Computed values

With r2SCAN (VASP), we obtain for gallium replacing aluminum at the intrinsic stacking fault on the (111) plane in cubic Al in Fm-3m a Bader charge on Ga at the site closest to the fault plane of -0.8 e, a d_min(Ga–Al) at the site closest to the fault plane of 2.828 Å, an off-center displacement of Ga at the site closest to the fault plane of 0.02 Å, a Bader charge on Ga in the bulk-like region far from the fault of -0.8 e, a shortest Ga–Al bond length far from the fault of 2.831 Å and a Ga off-site displacement (far from the fault plane) of 0.00 Å. With r2SCAN on r2SCAN+rVV10 geometries, we obtain for a Ga atom (bonded to 3 F) of gaseous gallium trifluoride (GaF3) (free molecule) a Bader atomic charge q(Ga) in the electronic ground state of 2.03 e and a Bader charge on core-ionised Ga, counting the hole's positive charge of 2.50 e. Calculations on Si_N in GaN (gallium nitride) (charge -1, atom: Ga with 3 N at 1.96 Å and 1 Si at 2.19 Å, 2.2 Å from the defect) with r²SCAN yield a ground-state q_Bader(Ga) of 1.08 e and a shift in the QTAIM atomic charge of Ga from its value in the defect-free crystal of -0.53 e. With r²SCAN, we obtain for the (N_O–V_O) defect complex in β-Ga2O3 (charge state -1, at two O sites coordinated by 3 Ga at 1.84–1.94 Å and 4 Ga at 1.87–2.07 Å, respectively) a Q_Ga (Bader, single atom at r = 1.4 Å from the defect centre) of 1.82 e, a Q_Ga (Bader, single atom at r = 2.2 Å from the defect centre) of 1.32 e, a Q_Ga (Bader, single atom at r = 2.3 Å from the defect centre) of 1.83 e, a Q_O (Bader, single atom at r = 2.4 Å from the defect centre) of -1.31 e, a Q_Ga (Bader, single atom at r = 2.5 Å from the defect centre) of 1.94 e and an average Bader charge of 2 O atoms 2.5 Å from the defect center of -1.30 e. Calculations on Ga_Si at the (001) stacking fault in orthorhombic TiSi2 (titanium silicide) in Fddd (R = 1/4[110], b < a < c setting) with r²SCAN yield a Bader charge on Ga at the site closest to the fault plane of -0.27 e, a shortest interatomic distance from Ga at the site adjacent to the fault plane (closest site) of 2.568 Å, a Bader charge on Ga in the bulk-like region far from the fault of -0.28 e, a shortest bond length of Ga in the bulk-like region away from the fault of 2.559 Å and a relaxation volume far from the fault of 3.4 Å³. Calculations on a surface Ga atom (bonded to 4 O, and to S of the adsorbate; 2.4 Å below the adsorbate-free surface's top heavy atom) beside intact adsorbed EtSH on a-InGaZnO4 (6.9 OH/nm²) (adsorbed at an areal density of 0.86/nm²) with r2SCAN on r2SCAN+rVV10 geometries (remark: one small patch, and a learned potential made the glass; the surface is metastable, as it has a lower form) yield a Bader atomic charge q(Ga) in the electronic ground state of 1.87 e and a Bader charge on core-ionised Ga, counting the hole's positive charge of 2.21 e. Calculations on a surface Ga atom (bonded to 3 As and S; 1.5 Å below the surface's top heavy atom; one of 8 alike) of GaAs(100)-(2×2), ending in As-S pairs with r2SCAN on r2SCAN+rVV10 geometries yield a Bader atomic charge q(Ga) in the electronic ground state of 0.77 e and a Bader charge on core-ionised Ga, counting the hole's positive charge of 0.70 e. With r2SCAN on r2SCAN+rVV10 geometries, we obtain for a surface Ga atom (bonded to 3 P; 0.6 Å below the surface's top heavy atom; one of 6 alike) of pristine GaP(110) a Bader atomic charge q(Ga) in the electronic ground state of 0.80 e and a Bader charge on core-ionised Ga, counting the hole's positive charge of 0.76 e. Calculations on single Ga atom on freestanding 1T-ZrS2 monolayer with one S vacancy in the top S layer (adsorption from the upper side, relaxed) with r2SCAN+rVV10 yield a Bader charge on the Ga atom of 0.31 e, a minimum Ga–S distance of 2.60 Å and a minimum Ga–Zr distance of 3.37 Å. Calculations on a Ga atom (bonded to 3 N, and to O of the surface) of intact adsorbed Ga(NMe2)3 on α-cristobalite SiO2(101) with 4.9 Q³ silanols/nm² (adsorbed at an areal density of 0.61/nm²) with r2SCAN on r2SCAN+rVV10 geometries (remark: at best metastable, as a reacted form is lower) yield a Bader atomic charge q(Ga) in the electronic ground state of 1.68 e, a Bader charge on core-ionised Ga, counting the hole's positive charge of 1.99 e and a Bader electrons gained by the adsorbate upon core-hole creation (overestimates the charge transfer) of 0.14. With r2SCAN+rVV10, we obtain for Ga single atom on suspended monolayer h-BN containing a four-atom vacancy cluster (B + 3 nearest neighbours) (as adsorbed) a Bader charge on the Ga atom of 0.41 e, a Hirshfeld magnetic moment of Ga of 0.25 μ_B, a net spin moment of 1 μ_B, a minimum Ga–B distance of 2.49 Å and a minimum Ga–N distance of 2.55 Å. Calculations on Ga adatom on free-standing graphene with a divacancy having 4 edge C atoms substituted by O (as adsorbed) with r2SCAN+rVV10 yield a Bader charge on the Ga atom of 0.83 e and a minimum Ga–O distance of 2.39 Å. Calculations on an extra Ga atom in porous organosilicate glass (SiCOH) with two methyl groups to three Si (charge +1, mean over cells) with r²SCAN (remark: the glass is a bond-switching model) yield a Bader charge of Ga in the initial-state minimum before the hop of 0.83 e, a total spin magnetic moment at the initial NEB endpoint of 0 μ_B, a nearest-neighbor distance of Ga in the initial state of migration of 2.30 Å and a strain energy of the glass in the initial state of migration of 0.53 eV. With r²SCAN, we obtain for Ga on In's site next to a vacancy of O in bixbyite In2O3 in Ia-3 (charge +2, on the In site with 6 O at 2.13 to 2.23 Å, atom: Ga with 5 O at 1.88 to 2.09 Å, part of the defect) a ground-state q_Bader(Ga) of 1.91 e. Calculations on cubic GaSb (gallium antimonide) in F-43m with r²SCAN yield a Bader charge of Ga (on the site beside 4 Sb) of 0.36 e and a Bader charge of Sb (on the site beside 4 Ga) of -0.36 e. Calculations on an extra Ga atom in hydrogenated amorphous carbon (a-C:H) with 36% H (charge +1, mean over cells' lowest sites) with r²SCAN (remark: the glass is a bond-switching model) yield a Bader charge on the Ga atom of 1.22 e and a net spin moment of 0 μ_B. Calculations on a single interstitial Ga atom in a-SiO2 (charge +2 e, most stable site in each amorphous cell, cell-averaged) with r²SCAN (remark: a learned potential made the glass) yield a Bader charge on the Ga atom of 1.43 e and a net spin moment of 1 μ_B. Calculations on single Ga adatom on a free-standing pristine 1H-MoSe2 monolayer (as adsorbed) with r2SCAN+rVV10 yield a Bader charge on the Ga atom of 0.59 e and a minimum Ga–Se distance of 2.74 Å. With r²SCAN, we obtain for Ga on Mo's site at the stacking fault on (110) in MoSi2 in I4/mmm (with a shift of 1/4[1-11]) a Bader charge on Ga at the site closest to the fault plane of 0.39 e, a shortest interatomic distance from Ga at the site adjacent to the fault plane (closest site) of 2.513 Å, a Bader charge on Ga in the bulk-like region far from the fault of 0.36 e, a shortest bond length of Ga in the bulk-like region away from the fault of 2.663 Å and a relaxation volume far from the fault of 4.6 Å³. With r2SCAN+rVV10, we obtain for single Ga atom on freestanding 1T-PtSe2 monolayer with one Se vacancy in the top Se layer (adsorption from the upper side, relaxed) a Bader charge on the Ga atom of 0.86 e, a Hirshfeld magnetic moment of Ga of 0.06 μ_B, a net spin moment of 1 μ_B and a minimum Ga–Pt distance of 2.36 Å. Calculations on a single interstitial Ga atom in a-InGaZnO4 (charge q = +3, average of all cells) with r²SCAN (remark: a learned potential made the glass) yield a Ga Bader charge, transition-state configuration of migration of 1.90 e, a net spin moment at the transition state of migration of 0 μ_B, a dNN(Ga) at the migration transition state of 1.81 Å and a network deformation energy of the glass in the activated state of the diffusion hop of 6.26 eV. With r²SCAN, we obtain for an extra Ga atom in amorphous Ta4N5 (relaxed from the largest voids, mean over sites) (remark: a learned potential made the glass) a Bader charge of Ga at the saddle point of the lowest-barrier hop of 0.66 e, a Bader atomic volume of Ga at the saddle point of the lowest-barrier jump of 13.7 Å³, a magnetic moment of Ga at the saddle point of the lowest-barrier hop of 0.0 μ_B and a distance between Ga and the closest neighboring atom at the saddle point of the lowest-barrier jump of 1.99 Å. Calculations on Ga/1H-NbS2 monolayer with one upper-face S monovacancy (one Ga atom, no substrate) (adsorption from the upper side, relaxed) with rev-vdW-DF2 yield a Bader charge on the Ga atom of 0.59 e, a Hirshfeld magnetic moment of Ga of 0.00 μ_B, a net spin moment of 0 μ_B and a minimum Ga–S distance of 2.66 Å. Calculations on a Ga atom (in ClGa; bonded to Cl, and to 3 Ru of the surface) of reacted GaCl3 (split into ClGa (on Ru) and 2 × Cl (on Ru)) on Ru(0001), with a quarter layer of O in hcp hollows (2×2) (coverage 0.99 per nm²) with r2SCAN on r2SCAN+rVV10 geometries (remark: other products may be lower) yield a Bader atomic charge q(Ga) in the electronic ground state of 0.82 e, a Bader charge on core-ionised Ga, counting the hole's positive charge of 0.78 e and a Bader electrons gained by the adsorbate upon core-hole creation (overestimates the charge transfer) of 1.01. Calculations on Ga_Al in tetragonal intermetallic CuAl2 in I4/mcm with r²SCAN yield a Bader charge on Ga of -0.26 e, a magnetic moment on the Ga atom of 0.0 μ_B, a relaxation volume of 0.6 Å³, a minimum Ga-Cu distance of 2.57 Å and a minimum Ga-Al distance of 2.65 Å. Calculations on a Ga atom (bonded to 6 O) of gaseous tris(acetylacetonato)gallium (Ga(acac)3) (free molecule) with r2SCAN on r2SCAN+rVV10 geometries yield a Bader atomic charge q(Ga) in the electronic ground state of 2.05 e and a Bader charge on core-ionised Ga, counting the hole's positive charge of 2.47 e. With r2SCAN on r2SCAN+rVV10 geometries, we obtain for a Ga atom (in C2H6Ga; bonded to 2 C, and to Si of the surface) of reacted GaMe3 (split into C2H6Ga (on Si) and CH3 (on Si)) on bare Si(100), with buckled dimers (p(2×2)) (coverage 0.85 per nm²) (remark: other products may be lower) a Bader atomic charge q(Ga) in the electronic ground state of 0.94 e, a Bader charge on core-ionised Ga, counting the hole's positive charge of 0.86 e and a Bader electrons gained by the adsorbate upon core-hole creation (overestimates the charge transfer) of 0.73. Calculations on the (Ga_Zn–Li_Zn) defect complex in ZnO (zinc oxide) (charge 0, atom: Ga with 4 O at 1.84 to 1.89 Å, part of the defect) with r²SCAN yield a ground-state q_Bader(Ga) of 1.86 e. Calculations on gallium replacing germanium at the intrinsic stacking fault on the (111) plane in cubic Ge in Fd-3m (defect charge 0, associated charge carrier included, high-doping limit) with r2SCAN (VASP) yield a Bader charge on Ga at the site closest to the fault plane of 0.3 e, a d_min(Ga–Ge) at the site closest to the fault plane of 2.439 Å, an off-center displacement of Ga at the site closest to the fault plane of 0.01 Å, a Bader charge on Ga in the bulk-like region far from the fault of 0.3 e, a shortest Ga–Ge bond length far from the fault of 2.430 Å and a Ga off-site displacement (far from the fault plane) of 0.00 Å. Calculations on a Ga atom (in C2H6Ga; bonded to 2 C, and to 4 Mo of the surface) of the adsorbed product of the step GaMe3 → GaMe2* + Me* on clean Mo(110) surface (adsorbed at an areal density of 0.89/nm²) with r2SCAN on r2SCAN+rVV10 geometries (remark: the product may have lower forms) yield a Bader atomic charge q(Ga) in the electronic ground state of 0.49 e, a Bader charge on core-ionised Ga, counting the hole's positive charge of 0.39 e and a Bader electrons gained by the adsorbate upon core-hole creation (overestimates the charge transfer) of 1.03. Calculations on a Ga atom (in C4H10Ga; bonded to 2 C, and to 2 N of the surface) of the adsorbed product of the step N-H* + GaEt3 → N-GaEt2* + C2H6 on β-Si3N4(0001) with 6.0 NH2 and 6.0 NH per nm² (coverage 0.67 per nm²) with r2SCAN on r2SCAN+rVV10 geometries (remark: the product may have lower forms) yield a Bader atomic charge q(Ga) in the electronic ground state of 1.42 e, a Bader charge on core-ionised Ga, counting the hole's positive charge of 1.68 e and a Bader electrons gained by the adsorbate upon core-hole creation (overestimates the charge transfer) of 0.34. Calculations on a Ga atom (bonded to 3 C, and to 3 Cu of the surface) of intact adsorbed GaEt3 on clean Cu(111) surface (adsorbed at an areal density of 1.14/nm²) with r2SCAN on r2SCAN+rVV10 geometries yield a Bader atomic charge q(Ga) in the electronic ground state of 1.01 e, a Bader charge on core-ionised Ga, counting the hole's positive charge of 1.05 e and a Bader electrons gained by the adsorbate upon core-hole creation (overestimates the charge transfer) of 0.79.